[r²SCAN+D3(BJ)] ZrTa₂MoS₈ in Cm, No. 8: average distance d_avg from Ta to the 6 nearest atoms = 2.465 angstrom